Computed values

β-Ga2O3 (C2/m), Al on Ga's site next to Be on Ga's site, charge -1, on the Ga site with 6 O at 1.94 to 2.07 Å and the Ga site with 4 O at 1.84 to 1.87 Å, atom: Be with 4 O at 1.64 to 1.84 Å, part of the defect | DFT (r2SCAN) | Be Bader charge q (ground state): 1.74 e
Ru2Al3 (I4/mmm), Be migration by the vacancy mechanism, on Al's site, paired with a vacancy of Al | DFT (r2SCAN) | Bader charge on Be at the saddle point: 1.49 e | Be magnetic moment at the saddle point: 0 μ_B | defect relaxation volume in the saddle-point configuration: -10.5 Å^3 | nearest beryllium-ruthenium distance at the transition state: 2.40 Å | nearest beryllium-aluminum distance at the transition state: 2.49 Å